Within RPBE on rescaled r²SCAN geometries, He at a vacancy trap on the Pd sublattice of dipalladium silicide (Pd2Si) (P-62m, No. 189) (the lowest of the inequivalent Pd sites, He next to 5 Si and 12 Pd, including the vacancy's formation, He taken from He gas, removed Pd referred to the pure element) (remark: not checked against measurements) is found to have a heat of solution without zero-point correction of 2.42 eV and a solution energy including r2SCAN zero-point energy of 2.50 eV.
Within RPBE on rescaled r²SCAN geometries, S at a vacancy trap on the Ni sublattice of Ni2Al3 (P-3m1, No. 164) (S next to 7 Al, including the vacancy's formation, S taken from S2 gas, removed Ni referred to the pure element) (remark: not checked against measurements) is found to have a heat of solution without zero-point correction of 1.50 eV and a solution energy including r2SCAN zero-point energy of 1.53 eV.
Within PBEsol on r²SCAN geometries, Sr_i in amorphous La2O3 (charge +2, Fermi level at mid-gap, mean over cells' lowest sites) (remark: not checked against measurements; a learned potential made the glass; the glass settled further in some cells; this method may prefer other sites) is found to have an E_sol vs. bulk Sr of -4.78 eV and a solution energy (atomic Sr reference) of -6.59 eV.
Os on W's site in W2C (P-31m) was studied in optB86b-vdW on r²SCAN geometries (remark: not checked against measurements), where its defect formation energy of dissolved Os, chemical potentials fixed by bulk Os and bulk W equals 1.15 eV.
A Ge_C center in molybdenum hemicarbide (Mo2C) (Pbcn, No. 60) was studied in PBEsol on r²SCAN geometries (remark: not checked against measurements), where its dissolution energy of Ge with bulk Ge and diamond as reference states equals 4.34 eV.
Within RPBE on r²SCAN geometries, a substitutional vanadium impurity at the nickel site in nickel disilicide (NiSi2) (Fm-3m, No. 225) (remark: not checked against measurements) is found to have a defect formation energy of dissolved V, chemical potentials fixed by bulk V and bulk Ni of 1.28 eV.
One N2 molecule in amorphous SiO_x (x = 1.75) in a supercell of composition Si40O70 (at one cell's lowest site, centred 3.05 Å from the nearest atom of the undisturbed glass, closest contact N to O 3.08 Å) was studied in r²SCAN+rVV10 (remark: not checked against measurements; the glass is a bond-switching model), where its binding energy of the dissolved species in the host (free gas as zero, negative if bound) equals -0.26 eV and its ΔZPE of dissolution equals 0.02 eV.
Be on B's site in TiB2 (P6/mmm) (rich limits set by the pure elements or spontaneous vacancies, ignoring other compounds) was studied in PBEsol on r²SCAN geometries (remark: not checked against measurements; may not be converged with the cell's size), where its dissolution energy of Be from bulk Be (Ti-rich) equals -0.29 eV and its dissolution energy of Be from bulk Be (B-rich) equals 1.40 eV.
I at a vacancy trap on the Ti sublattice of dititanium nitride (Ti2N) (P4_2/mnm, No. 136) (I next to 8 Ti and 2 N, host N displaced off the lattice sites, including the vacancy's formation, I taken from I2 gas, removed Ti referred to the pure element) was studied in RPBE on rescaled r²SCAN geometries (remark: not checked against measurements), where its heat of solution without zero-point correction equals 5.23 eV and its solution energy including r2SCAN zero-point energy equals 5.25 eV.
Within DFT (r2SCAN), Cd on V's site in V2N (P-31m) (rich limits set by the pure elements or spontaneous vacancies, ignoring other compounds) (remark: not checked against measurements) is found to have a dissolution energy of Cd from bulk Cd (V-rich) of 4.38 eV and a dissolution energy of Cd from bulk Cd (N-rich) of 2.74 eV.
Within PBE0-D3(BJ) on r²SCAN+rVV10 geometries, one NH3 molecule in amorphous SiOₓ with x = 1.5 (modelled as Si44O66) (at one cell's lowest site, centred 2.84 Å from the nearest atom of the undisturbed glass, closest contact H to O 2.22 Å) (remark: not checked against measurements; the glass is a bond-switching model) is found to have a binding energy of the dissolved species in the host (free gas as zero, negative if bound) of -0.63 eV.
an extra silver atom in amorphous SiOₓ where x = 1.5 (charge 0, mean over cells' lowest sites) was studied in PBEsol on r²SCAN geometries (remark: not checked against measurements; the glass is a bond-switching model; charge or spin leaves the guest in some cells), where its E_sol vs. bulk Ag equals 2.29 eV and its solution energy (atomic Ag reference) equals -0.80 eV.
A Ge_N center in zirconium(III) nitride (ZrN) (Fm-3m, No. 225) (rich limits set by the pure elements or spontaneous vacancies, ignoring other compounds) was studied in DFT (r2SCAN) (remark: not checked against measurements), where its dissolution energy of Ge from bulk Ge (Zr-rich) equals 2.55 eV and its dissolution energy of Ge from bulk Ge (N-rich) equals 4.77 eV.
Within DFT (r2SCAN), Y_i in amorphous TiN (relaxed from the largest voids, mean over sites) (remark: not checked against measurements; a learned potential made the glass; an estimate, as the glass settled further at some sites) is found to have an E_sol vs. bulk Y of -0.29 eV.
An Y_Ir center in iridium monosilicide (IrSi) (Pnma, No. 62) (rich limits set by the pure elements or spontaneous vacancies, ignoring other compounds) was studied in DFT (r2SCAN) (remark: not checked against measurements), where its dissolution energy of Y from bulk Y (Ir-rich) equals 1.11 eV and its dissolution energy of Y from bulk Y (Si-rich) equals -0.35 eV.
Within HSE06 on r²SCAN geometries, Mo_i in amorphous SrTiO3 (charge 0, mean over cells' lowest sites) (remark: not checked against measurements; a learned potential made the glass; an electronic state is unsure) is found to have a solution energy (atomic Mo reference) of -2.36 eV.
Ru on Si's site in RhSi (Pnma) was studied in optB86b-vdW on r²SCAN geometries (remark: not checked against measurements), where its defect formation energy of dissolved Ru, chemical potentials fixed by bulk Ru and bulk Si equals 3.84 eV.
A Co_C center in zirconium(IV) carbide (ZrC) (Fm-3m, No. 225) (rich limits set by the pure elements or spontaneous vacancies, ignoring other compounds) was studied in RPBE on r²SCAN geometries (remark: not checked against measurements), where its dissolution energy of Co from bulk Co (Zr-rich) equals 3.45 eV and its dissolution energy of Co from bulk Co (C-rich) equals 4.32 eV.
Nb_i in amorphous Ti37Al27C36 (relaxed from the largest voids, mean over sites) was studied in DFT (r2SCAN) (remark: not checked against measurements; a learned potential made the glass; an estimate, as the glass settled further at some sites), where its E_sol vs. bulk Nb equals 0.12 eV.
Within PBEsol on r²SCAN geometries, Cr on Mo's site in Mo2N (I41/amd) (remark: not checked against measurements; the host's order may not be its lowest; the perfect host can distort, which makes this less sure; may not be converged with the cell's size) is found to have a defect formation energy of dissolved Cr, chemical potentials fixed by bulk Cr and bulk Mo of 0.00 eV.
Within PBEsol on rescaled r²SCAN geometries, a Cl_i center in ditantalum carbide (Ta2C) (P-3m1, No. 164) (most stable site, Cl taken from HCl with release of H2) (remark: not checked against measurements; the lowest interstitial has a host atom off its site, which may take a high barrier to reach; in the undisturbed crystal it would dissolve less, bind to vacancies more strongly and perhaps move faster) is found to have a heat of solution without zero-point correction of 4.58 eV and a solution energy including r2SCAN zero-point energy of 4.60 eV.
Within HSE06 on r²SCAN geometries, an extra gallium atom in amorphous SiOₓ where x = 1.75 (charge +3, Fermi level at mid-gap, mean over cells' lowest sites) (remark: not checked against measurements; the glass is a bond-switching model) is found to have a solution energy (atomic Ga reference) of 3.81 eV.
an extra W atom in amorphous SiO2 of ordinary density, built by bond switching (charge +3, Fermi level at mid-gap, mean over cells' lowest sites) was studied in PBEsol on r²SCAN geometries (remark: not checked against measurements; the glass is a bond-switching model), where its E_sol vs. bulk W equals 9.92 eV and its solution energy (atomic W reference) equals 0.77 eV.
Cl trapped at a vacancy of Al in Ti2AlN (P63/mmc) (Cl next to 3 Ti, including the vacancy's formation, Cl taken from Cl2 gas, removed Al referred to the pure element) was studied in r²SCAN+rVV10 on rescaled r²SCAN geometries (remark: not checked against measurements), where its heat of solution without zero-point correction equals 1.39 eV and its solution energy including r2SCAN zero-point energy equals 1.42 eV.
A K_Zr center in zirconium boride (ZrB2) (P6/mmm, No. 191) (rich limits set by the pure elements or spontaneous vacancies, ignoring other compounds) was studied in optB86b-vdW on r²SCAN geometries (remark: not checked against measurements; may not be converged with the cell's size), where its dissolution energy of K from bulk K (Zr-rich) equals 7.01 eV and its dissolution energy of K from bulk K (B-rich) equals 3.85 eV.
One Cl2 molecule in OH-containing amorphous SiO2 (OH/Si molar ratio 1/6, cell composition Si36O75H6) (at one cell's lowest site, centred 3.11 Å from the nearest atom of the undisturbed glass, closest contact Cl to O 2.66 Å) was studied in r²SCAN+rVV10 (remark: not checked against measurements; the glass is a bond-switching model), where its binding energy of the dissolved species in the host (free gas as zero, negative if bound) equals -0.57 eV and its ΔZPE of dissolution equals 0.03 eV.
Within rev-vdW-DF2 on r²SCAN+rVV10 geometries, one NO molecule in porous methylated silica glass (SiCOH) containing two CH3 groups per three Si (modeled by Si27C18O45H54) (at one cell's lowest site, centred 3.07 Å from the nearest atom of the undisturbed glass, closest contact O to H 2.78 Å) (remark: not checked against measurements; the glass is a bond-switching model; the search can miss sites where the gas takes an electron or reacts) is found to have a binding energy of the dissolved species in the host (free gas as zero, negative if bound) of -0.24 eV.
an extra Mo atom in amorphous Hf2Si2O5N2 (charge +3, Fermi level at mid-gap, mean over cells' lowest sites) was studied in HSE06 on r²SCAN geometries (remark: not checked against measurements; a learned potential made the glass), where its solution energy (atomic Mo reference) equals -3.52 eV.
An Y_Si center in pentatitanium trisilicide (Ti5Si3) (P6_3/mcm, No. 193) was studied in RPBE on r²SCAN geometries (remark: not checked against measurements), where its defect formation energy of dissolved Y, chemical potentials fixed by bulk Y and bulk Si equals 5.24 eV.
Within PBEsol on r²SCAN geometries, an Y_Ta center in tantalum(IV) carbide (TaC) (Fm-3m, No. 225) (rich limits set by the pure elements or spontaneous vacancies, ignoring other compounds) (remark: not checked against measurements) is found to have a dissolution energy of Y from bulk Y (Ta-rich) of -0.25 eV and a dissolution energy of Y from bulk Y (C-rich) of -0.68 eV.
Within DFT (r2SCAN), an extra rhodium atom in amorphous SiOₓ where x = 1.75 (charge -1, Fermi level at mid-gap, mean over cells' lowest sites) (remark: not checked against measurements; the glass is a bond-switching model) is found to have an E_sol vs. bulk Rh of 2.66 eV and a solution energy (atomic Rh reference) of -2.75 eV.
A Sc_V center in vanadium(III) nitride (VN) (P-6m2, No. 187) (rich limits set by the pure elements or spontaneous vacancies, ignoring other compounds) was studied in RPBE on r²SCAN geometries (remark: not checked against measurements), where its dissolution energy of Sc from bulk Sc (V-rich) equals 1.07 eV and its dissolution energy of Sc from bulk Sc (N-rich) equals -0.87 eV.